Simulation summary

According to HSE06 (relaxed in HSE06) + transition-state theory with r2SCAN prefactors, H at an interstitial site in amorphous InGaZnO4 formed by cooling at 270 K/ps (mean over samples) (remark: a learned potential made the glass; the activation energy is too high, to judge by measurements) has an E_a(D) of the defect (q = +1, 100–400 °C) of 1.32 eV.

According to HSE06 + transition-state theory with r2SCAN prefactors, interstitial H in amorphous Ga-Zn oxide (Ga:Zn = 1:5) (150-atom sample no. 5) (remark: a learned potential made the glass; the activation energy is too high, to judge by measurements) has an E_a(D) of the defect (q = +1, 100–400 °C) of 1.35 eV and a log10 of the Arrhenius prefactor of the diffusivity in cm²/s for charge +1 between 100 and 400 °C of 0.0.

At the HSE06 (relaxed in HSE06) + transition-state theory with r2SCAN prefactors level, hydrogen interstitial defect in amorphous In-Ga-Zn oxide of metal composition In:Ga:Zn = 1:3:2 (168-atom sample no. 4) (remark: a learned potential made the glass; the activation energy is too high, to judge by measurements) shows an E_a(D) of the defect (q = +1, 100–400 °C) of 1.26 eV and a log10 of the Arrhenius prefactor of the diffusivity in cm²/s for charge +1 between 100 and 400 °C of -1.4.

At the HSE06 + transition-state theory with r2SCAN prefactors level, H_i defect in amorphous In-Ga oxide, cation ratio In:Ga = 1:5 (180-atom sample no. 2) (remark: a learned potential made the glass; the activation energy is too high, to judge by measurements) shows an E_a(D) of the defect (q = +1, 100–400 °C) of 1.24 eV and a log10 of the Arrhenius prefactor of the diffusivity in cm²/s for charge +1 between 100 and 400 °C of -2.5.

At the r2SCAN + transition-state theory level, interstitial H in amorphous In-Ga oxide (In:Ga = 1:1) (180-atom sample no. 1) (remark: a learned potential made the glass; the activation energy is too high, to judge by measurements) shows an E_a(D) of the defect (q = +1, 100–400 °C) of 1.34 eV and a log10 of the Arrhenius prefactor of the diffusivity in cm²/s for charge +1 between 100 and 400 °C of -1.7.

At the DD-PBE0 + transition-state theory with r2SCAN prefactors level, oxygen vacancy in amorphous indium–zinc oxide (In:Zn atomic ratio 1:3) (153-atom sample no. 6) (remark: a learned potential made the glass; not checked against measurements; corrected for the glass's own relaxation) shows an E_a(D) of the defect (q = +2, 100–400 °C) of 1.41 eV and a log10 of the Arrhenius prefactor of the diffusivity in cm²/s for charge +2 between 100 and 400 °C of -0.2.

At the HSE06 + transition-state theory with r2SCAN prefactors level, H_i defect in amorphous Ga-Zn oxide, cation ratio Ga:Zn = 1:2 (156-atom sample no. 3) (remark: a learned potential made the glass; the activation energy is too high, to judge by measurements) shows an E_a(D) of the defect (q = +1, 100–400 °C) of 1.35 eV and a log10 of the Arrhenius prefactor of the diffusivity in cm²/s for charge +1 between 100 and 400 °C of -0.6.

At the r2SCAN + transition-state theory level, O vacancy in amorphous In–Ga–Zn–O with a cation ratio In:Ga:Zn of 10:1:1 (177-atom sample no. 3) (remark: a learned potential made the glass; not checked against measurements; corrected for the glass's own relaxation) shows an E_a(D) of the defect (q = +2, 100–400 °C) of 1.20 eV and a log10 of the Arrhenius prefactor of the diffusivity in cm²/s for charge +2 between 100 and 400 °C of -1.6.

According to r2SCAN + transition-state theory, an O vacancy in amorphous In-Ga-Zn oxide (In:Ga:Zn = 1:2:1) (171-atom sample no. 6) (remark: a learned potential made the glass; not checked against measurements) has an E_a(D) of the defect (q = +2, 100–400 °C) of 1.31 eV and a log10 of the Arrhenius prefactor of the diffusivity in cm²/s for charge +2 between 100 and 400 °C of -1.9.

According to HSE06 (relaxed in HSE06) + transition-state theory with r2SCAN prefactors, oxygen vacancy in amorphous gallium–zinc oxide (Ga:Zn atomic ratio 2:1) (168-atom sample no. 3) (remark: a learned potential made the glass; not checked against measurements) has an E_a(D) of the defect (q = +2, 100–400 °C) of 1.84 eV and a log10 of the Arrhenius prefactor of the diffusivity in cm²/s for charge +2 between 100 and 400 °C of -0.3.

According to r2SCAN + transition-state theory, O vacancy in amorphous In–Ga–Zn–O with a cation ratio In:Ga:Zn of 1:3:6 (154-atom sample no. 7) (remark: a learned potential made the glass; not checked against measurements) has an E_a(D) of the defect (q = +2, 100–400 °C) of 1.87 eV and a log10 of the Arrhenius prefactor of the diffusivity in cm²/s for charge +2 between 100 and 400 °C of -2.2.

At the r2SCAN + transition-state theory level, hydrogen interstitial defect in amorphous In-Ga-Zn oxide of metal composition In:Ga:Zn = 5:1:3 (168-atom sample no. 4) (remark: a learned potential made the glass; the activation energy is too high, to judge by measurements) shows an E_a(D) of the defect (q = +1, 100–400 °C) of 1.28 eV and a log10 of the Arrhenius prefactor of the diffusivity in cm²/s for charge +1 between 100 and 400 °C of -2.3.

At the r2SCAN + transition-state theory level, oxygen vacancy in amorphous indium–zinc oxide (In:Zn atomic ratio 5:1) (174-atom sample no. 5) (remark: a learned potential made the glass; not checked against measurements; corrected for the glass's own relaxation) shows an E_a(D) of the defect (q = +2, 100–400 °C) of 1.00 eV and a log10 of the Arrhenius prefactor of the diffusivity in cm²/s for charge +2 between 100 and 400 °C of -2.1.

At the HSE06 + transition-state theory with r2SCAN prefactors level, hydrogen interstitial defect in amorphous In-Ga-Zn oxide of metal composition In:Ga:Zn = 4:2:3 (168-atom sample no. 6) (remark: a learned potential made the glass; the activation energy is too high, to judge by measurements) shows an E_a(D) of the defect (q = +1, 100–400 °C) of 1.18 eV and a log10 of the Arrhenius prefactor of the diffusivity in cm²/s for charge +1 between 100 and 400 °C of -1.2.

At the HSE06 (relaxed in HSE06) + transition-state theory with r2SCAN prefactors level, hydrogen interstitial defect in amorphous In-Ga-Zn oxide of metal composition In:Ga:Zn = 1:4:1 (174-atom sample no. 3) (remark: a learned potential made the glass; the activation energy is too high, to judge by measurements) shows an E_a(D) of the defect (q = +1, 100–400 °C) of 1.31 eV and a log10 of the Arrhenius prefactor of the diffusivity in cm²/s for charge +1 between 100 and 400 °C of -1.8.

At the HISS + transition-state theory with r2SCAN prefactors level, H_i defect in amorphous In-Ga oxide, cation ratio In:Ga = 3:1 (180-atom sample no. 6) (remark: a learned potential made the glass; the activation energy is too high, to judge by measurements; the highest saddle's energy is only estimated) shows an E_a(D) of the defect (q = +1, 100–400 °C) of 1.03 eV and a log10 of the Arrhenius prefactor of the diffusivity in cm²/s for charge +1 between 100 and 400 °C of -1.9.

According to HISS + transition-state theory with r2SCAN prefactors, hydrogen interstitial defect in amorphous In-Ga-Zn oxide of metal composition In:Ga:Zn = 5:1:6 (mean over samples) (remark: a learned potential made the glass; the activation energy is too high, to judge by measurements) has an E_a(D) of the defect (q = +1, 100–400 °C) of 1.16 eV.

According to r2SCAN + transition-state theory, interstitial H in amorphous In-Zn oxide (In:Zn = 1:1) (162-atom sample no. 6) (remark: a learned potential made the glass; the activation energy is too high, to judge by measurements) has an E_a(D) of the defect (q = +1, 100–400 °C) of 1.02 eV and a log10 of the Arrhenius prefactor of the diffusivity in cm²/s for charge +1 between 100 and 400 °C of -2.7.

According to HSE06 + transition-state theory with r2SCAN prefactors, an O vacancy in amorphous In-Zn oxide (In:Zn = 2:1) (mean over samples) (remark: a learned potential made the glass; not checked against measurements) has an E_a(D) of the defect (q = +2, 100–400 °C) of 1.13 eV.

At the HISS + transition-state theory with r2SCAN prefactors level, H_i defect in amorphous Ga-Zn oxide, cation ratio Ga:Zn = 5:1 (mean over samples) (remark: a learned potential made the glass; the activation energy is too high, to judge by measurements) shows an E_a(D) of the defect (q = +1, 100–400 °C) of 1.46 eV.

According to HISS + transition-state theory with r2SCAN prefactors, O-vacancy defect in amorphous In2O3 (180-atom sample no. 2) (remark: a learned potential made the glass; not checked against measurements; corrected for the glass's own relaxation) has an E_a(D) of the defect (q = +2, 100–400 °C) of 1.01 eV and a log10 of the Arrhenius prefactor of the diffusivity in cm²/s for charge +2 between 100 and 400 °C of -1.4.

According to HISS + transition-state theory with r2SCAN prefactors, O-vacancy defect in amorphous Ga2O3 (180-atom sample no. 1) (remark: a learned potential made the glass; not checked against measurements; the highest saddle's energy is only estimated) has an E_a(D) of the defect (q = +2, 100–400 °C) of 2.16 eV and a log10 of the Arrhenius prefactor of the diffusivity in cm²/s for charge +2 between 100 and 400 °C of -0.3.

At the HSE06 (relaxed in HSE06) + transition-state theory with r2SCAN prefactors level, H_i defect in amorphous In-Ga oxide, cation ratio In:Ga = 2:1 (180-atom sample no. 4) (remark: a learned potential made the glass; the activation energy is too high, to judge by measurements) shows an E_a(D) of the defect (q = +1, 100–400 °C) of 1.17 eV and a log10 of the Arrhenius prefactor of the diffusivity in cm²/s for charge +1 between 100 and 400 °C of -1.9.

At the HISS + transition-state theory with r2SCAN prefactors level, oxygen vacancy in amorphous gallium–zinc oxide (Ga:Zn atomic ratio 1:1) (162-atom sample no. 5) (remark: a learned potential made the glass; not checked against measurements; the highest saddle's energy is only estimated; a lower path may be missing) shows an E_a(D) of the defect (q = +2, 100–400 °C) of 1.73 eV and a log10 of the Arrhenius prefactor of the diffusivity in cm²/s for charge +2 between 100 and 400 °C of -0.3.

According to HISS + transition-state theory with r2SCAN prefactors, hydrogen interstitial defect in amorphous In-Ga-Zn oxide of metal composition In:Ga:Zn = 4:1:1 (mean over samples) (remark: a learned potential made the glass; the activation energy is too high, to judge by measurements) has an E_a(D) of the defect (q = +1, 100–400 °C) of 1.50 eV.

At the HSE06 (relaxed in HSE06) + transition-state theory with r2SCAN prefactors level, an O vacancy in amorphous In-Ga-Zn oxide (In:Ga:Zn = 1:1:4) (156-atom sample no. 2) (remark: a learned potential made the glass; not checked against measurements; corrected for the glass's own relaxation) shows an E_a(D) of the defect (q = +2, 100–400 °C) of 1.52 eV and a log10 of the Arrhenius prefactor of the diffusivity in cm²/s for charge +2 between 100 and 400 °C of 0.7.

At the HISS + transition-state theory with r2SCAN prefactors level, oxygen vacancy in amorphous indium–zinc oxide (In:Zn atomic ratio 1:5) (150-atom sample no. 1) (remark: a learned potential made the glass; not checked against measurements; the highest saddle's energy is only estimated; corrected for the glass's own relaxation) shows an E_a(D) of the defect (q = +2, 100–400 °C) of 1.38 eV and a log10 of the Arrhenius prefactor of the diffusivity in cm²/s for charge +2 between 100 and 400 °C of -0.9.